First-principles data

compound; symmetry; method; result
C15H15N3O5Zn; P-1; r2SCAN+rVV10; "field gradient Vzz (Zn) 5.37 ×10²¹ V/m²; field gradient's asymmetry (Zn) 0.32; quadrupole coupling size (Zn) 15.8 MHz; highest NQR line (Zn) 4.66 MHz"
La3IrAl3Sn2; P-62m; r²SCAN; "states at the Fermi level per eV per atom of its element (La 5d) 0.47; states at the Fermi level per eV per atom of its element (La 4f) 0.045; states at the Fermi level per eV per atom of its element (Ir 5d) 0.18; states at the Fermi level per eV per atom of its element (Al 3p) 0.13; states at the Fermi level per eV per atom of its element (Sn 5s) 0.006; states at the Fermi level per eV per atom of its element (Sn 5p) 0.098"
Ag3GdBr6; C2, No. 5; HSE06; computed least direct gap 3.48 eV
WTaRbO6; Ima2, No. 46; r²SCAN; mean electron mass 2.00 electron masses
LuBiB2O6; R-3, No. 148; r²SCAN; "field gradient Vzz (O) -5.93 ×10²¹ V/m²; field gradient's asymmetry (O) 0.73; quadrupole coupling size (O) 3.67 MHz; highest NQR line (O) 1.01 MHz"
Zn3PtY; Cmcm, No. 63; r²SCAN; states at the Fermi level 0.51 per eV per atom
Rh2RuYB; P4/mmm, No. 123; r²SCAN; "field gradient Vzz (Rh) 5.04 ×10²¹ V/m²; field gradient's asymmetry (Rh) 0.73; field gradient Vzz (B) -0.21 ×10²¹ V/m²; field gradient's asymmetry (B) 0.00; quadrupole coupling size (B) 0.203 MHz; highest NQR line (B) 0.101 MHz"
Sn2PbAs2; R-3m, No. 166; r2SCAN+rVV10; volume 26.3 Å³ per atom
NbTiMg2N4; P2/m, No. 10; r²SCAN; "quadrupole coupling size (Nb) 16.6 MHz; highest NQR line (Nb) 2.60 MHz"
Sn4GaCs3; Pmmn, No. 59; r²SCAN; "mean Bader basin volume (Cs) 43.6 Å³; mean Bader basin volume (Ga) 28.0 Å³; mean Bader basin volume (Sn) 45.8 Å³"
NpCoBa2O6; Fm-3m, No. 225; r2SCAN+U; "mean Bader charge (Ba) 1.60 e; mean Bader charge (Co) 1.44 e; mean Bader charge (Np) 2.71 e; mean Bader charge (O) -1.22 e"
BiAlO3; P4mm; r2SCAN + spin-orbit coupling; "valence spin splitting 23 meV; valence spin splitting coefficient α 0.48 eV Å; conduction spin splitting 3 meV; conduction spin splitting coefficient α 0.13 eV Å"
Bi4MgP8O28; P1, No. 1; r²SCAN; volume 14.7 Å³ per atom
CaSr6Ba2; C2/m, No. 12; r²SCAN; "nearest neighbours (Sr–Ca) 4.07 Å; nearest neighbours (Sr–Sr) 4.07 Å; nearest neighbours (Ba–Ca) 4.10 Å"
PuKSe2; R-3m, No. 166; r2SCAN+rVV10; "site moments (Pu) 4.83 μB; site moments (Se) -0.07 μB"
CuPt4Ca2Ge3; P-4m2, No. 115; r²SCAN; "permittivity at 633 nm (ε1) -7.5; permittivity at 633 nm (ε2) 14"